Computed values

MS-PBEl gives Pd3Ag5 [Cmmm] a density of states N(E) averaged over approximately EF ± 0.4 eV of 0.442 states/eV per atom.
optPBE-vdW gives a Ga-for-Si substitution (Ga(Si)) (site 3 of 3) in Y2Ir3Si5 [C2/c, #15] (1/20 substitution) a density of states N(E) averaged over approximately EF ± 0.4 eV of 0.372 states/eV per atom.
r²SCAN gives Mo2Cr3Fe [R-3m, #166] a density of states N(E) averaged over approximately EF ± 0.4 eV of 1.261 states/eV per atom.
HSE gives a neutral Mo-on-Nb antisite in Nb2Mo3Si10 [Fmmm] (45-atom cell) a density of states N(E) averaged over approximately EF ± 0.4 eV of 0.201 states/eV per atom.
GGA-PBEsol predicts that a Pd-for-Si substitution (Pd(Si)) in TiSi2 [P3212, #153] (1/18 substitution) has a density of states N(E) averaged over approximately EF ± 0.4 eV of 0.512 states/eV per atom.
HSE predicts that a Mn-for-Ir substitution (Mn(Ir)) in NiAs-type IrSn (with 16.7% manganese) has a density of states N(E) averaged over approximately EF ± 0.4 eV of 0.355 states/eV per atom, a spin polarization near the Fermi level of -11.84 %, a net spin magnetic moment per cell of 4.318 μ_B and a max. atomic spin moment ms of 4.329 μ_B.
HSE06+D3(BJ) gives Hf3TiSe5Te3 [P3m1, #156] a density of states N(E) averaged over approximately EF ± 0.4 eV of 0.198 states/eV per atom, a Voigt–Reuss–Hill shear modulus of 30.92 GPa, an aggregate Young's modulus Y (VRH) of 73.73 GPa, a C11 of 108.6 GPa, a C12 of 18.77 GPa and a C13 of 13.57 GPa.
rVV10 predicts that MoVSe4 [Pmma, #51] has a density of states N(E) averaged over approximately EF ± 0.4 eV of 0.566 states/eV per atom, a spin polarization near the Fermi level of -12.13 % and a max. atomic spin moment ms of 0.491 μ_B.
HSE predicts that a P-for-As substitution (P(As)) (next to 4 Y and 2 Zr) in Y3ZrAs4 [Cmmm, #65] (1/16 substitution) has a density of states N(E) averaged over approximately EF ± 0.4 eV of 0.211 states/eV per atom.
GGA-PBEsol gives Zn substituting for Al in NiAs-type AlAs [P63/mmc] (1 in 18) a density of states N(E) averaged over approximately EF ± 0.4 eV of 0.260 states/eV per atom.
HSE predicts that a neutral Zn vacancy in TiNbPdZn [P4mm] (32-atom cell) has a density of states N(E) averaged over approximately EF ± 0.4 eV of 0.569 states/eV per atom.
HSE gives a Ni-for-Rh substitution (Ni(Rh)) (12-fold site) in LaSc2Rh9 [C2/m, #12] (1/27 substitution) a density of states N(E) averaged over approximately EF ± 0.4 eV of 0.633 states/eV per atom.
GGA-PBEsol gives a neutral O vacancy (V(O)) in Sc4InBiO [P21/m, #11] (28-site supercell) (remark: doubtful: it relaxed to a cell whose proportions differ from the given one's by over 8%) a density of states N(E) averaged over approximately EF ± 0.4 eV of 0.875 states/eV per atom.
HSE predicts that a neutral Y antisite on the Al site (Y(Al)) in YSc2AlC [P4/mmm, #123] (30-site supercell) has a density of states N(E) averaged over approximately EF ± 0.4 eV of 0.401 states/eV per atom.
GGA-PBEsol predicts that a neutral Ru vacancy in ScZrRuGa [P4mm] (32-atom cell) has a density of states N(E) averaged over approximately EF ± 0.4 eV of 0.445 states/eV per atom.
HSE predicts that Ge2SbTeSe2 [Pm, #6] has a density of states N(E) averaged over approximately EF ± 0.4 eV of 0.174 states/eV per atom.
r2SCAN+SOC predicts that a neutral Pt vacancy (V(Pt)) in Y2PtSi3 [Fmmm, #69] (24-site supercell) has a density of states N(E) averaged over approximately EF ± 0.4 eV of 0.347 states/eV per atom.
optB88-vdW gives a neutral B interstitial in CaFe4Al8 [C2/m] (26-atom cell) a density of states N(E) averaged over approximately EF ± 0.4 eV of 0.560 states/eV per atom, a spin polarization near the Fermi level of -23.50 %, a net spin magnetic moment per cell of 9.65 μ_B and a max. atomic spin moment ms of 1.337 μ_B.
HSE gives AgNiTe2 [R-3m, #166] a density of states N(E) averaged over approximately EF ± 0.4 eV of 0.455 states/eV per atom.
r²SCAN predicts that a Ta-for-Zr substitution (Ta(Zr)) in Zr2AgS4 [I41/amd, #141] (1/8 substitution) has a density of states N(E) averaged over approximately EF ± 0.4 eV of 0.346 states/eV per atom.
r2SCAN-L predicts that a Nb-for-Mo substitution (Nb(Mo)) (site 3 of 3) in WMo6 [I4/mmm, #139] (with 16.7% niobium) has a density of states N(E) averaged over approximately EF ± 0.4 eV of 0.538 states/eV per atom.
optB88-vdW predicts that Nb3S4 [P63/m] has a density of states N(E) averaged over approximately EF ± 0.4 eV of 0.445 states/eV per atom.
optB88-vdW gives Pd3Au4Bi [I4/mmm] a density of states N(E) averaged over approximately EF ± 0.4 eV of 0.462 states/eV per atom.
HSE predicts that a neutral H interstitial defect (H(i)) in Ca2RhN2 [I4/mmm, #139] (25-site supercell) has a density of states N(E) averaged over approximately EF ± 0.4 eV of 0.444 states/eV per atom.